{"formula": "C4CsN3", "sg": "P-1", "xc": "r2SCAN", "ρ_calc [g cm⁻³]": 1.907, "average nearest-neighbor distance ⟨dNN⟩ [angstrom]": 1.450, "b lattice parameter [angstrom]": 9.071, "unit-cell edge length c [angstrom]": 10.08}
{"formula": "Al2PSb", "sg": "R3m", "xc": "r2SCAN", "ρ_calc [g cm⁻³]": 3.465, "average nearest-neighbor distance ⟨dNN⟩ [angstrom]": 2.468, "length of lattice vector a [angstrom]": 4.115, "unit-cell edge length c [angstrom]": 40.52, "average Al-site bond length (4 nearest neighbors) [angstrom]": 2.528}
{"formula": "Pd2PtSe6", "sg": "R-3", "xc": "r2SCAN+rVV10", "ρ_calc [g cm⁻³]": 8.066, "average nearest-neighbor distance ⟨dNN⟩ [angstrom]": 2.516, "length of lattice vector a [angstrom]": 6.490, "unit-cell edge length c [angstrom]": 14.93, "average nearest-neighbor distance around Pd (CN = 6) [angstrom]": 2.524, "average nearest-neighbor distance around Pt (CN = 6) [angstrom]": 2.514}
{"formula": "IrNi", "sg": "R-3m", "xc": "r2SCAN", "ρ_calc [g cm⁻³]": 16.50, "average nearest-neighbor distance ⟨dNN⟩ [angstrom]": 2.572, "length of lattice vector a [angstrom]": 2.658, "unit-cell edge length c [angstrom]": 12.38, "average Ni-site bond length (12 nearest neighbors) [angstrom]": 2.615}